## free-standing (011) slab of monoclinic (P21/c) Hf0.5Zr0.5O2 with 8 cation layers, alternately stacked Hf and Zr planes, NH replacing O at a coverage of 1 per 38 Å² cell on each face
r2SCAN+rVV10 results
remark: not checked against measurements
tensile surface stress along the 5.11 Å in-plane lattice vector (compression negative): -0.95 N/m
surface stress perpendicular to the 5.11 Å cell edge (tensile positive): 2.43 N/m
shear surface stress along the 5.11 Å cell edge (absolute value): 0.79 N/m